Computed values

We ran rev-vdW-DF2 on Si2H6* → 2 SiH3* on N(CH3)2-precovered Mo(110) (4.5 N(CH3)2/nm²) (supercell area of 1.12 nm²) (remark: this method missed its lab check on clean surfaces' barriers; the layer rearranges into a higher form than its reference, and a lower one may exist; only an estimate, as no saddle converged) and found that its activation energy of the reverse reaction from the separately adsorbed products is 3.67 eV.

When the reaction SiI* + H* → HI* + Si* on Si-terminated tetragonal MoSi2(112) precovered with 7.3 Si per nm² (1.24 nm² cell) is calculated with r2SCAN+rVV10//rev-vdW-DF2 (remark: the same calculation in rev-vdW-DF2 missed its lab check on clean surfaces' barriers; an adsorbed state may be short-lived; the surface itself rearranges; the layer rearranges into a lower form than its reference; the search may have missed a lower arrangement of the layer; only an estimate, as no saddle converged), the activation energy of the reverse reaction from the separately adsorbed products is 1.15 eV.

When Ru(PF3)* dissociation into Ru* and PF3* on O-precovered Ru(0001) (9.8 O/nm²) (supercell area of 1.02 nm²) is calculated with r2SCAN+rVV10//rev-vdW-DF2 (remark: the same calculation in rev-vdW-DF2 missed its lab check on clean surfaces' barriers; the layer rearranges into a higher form than its reference, and a lower one may exist; the barrier may be too high, as the path starts above the reactants' lowest state; the saddle has no imaginary mode on a rigid slab), the activation energy of the reverse reaction from the separately adsorbed products is 0.93 eV.

We ran optB88-vdW//rev-vdW-DF2 on Rh(CO)4* → Rh(CO)3* + CO* on Rh(111) with 4.0 CO/nm² preadsorbed (supercell area of 1.01 nm²) (remark: the same calculation in rev-vdW-DF2 missed its lab check on clean surfaces' barriers) and found that its activation energy of the reverse reaction from the separately adsorbed products is 0.50 eV.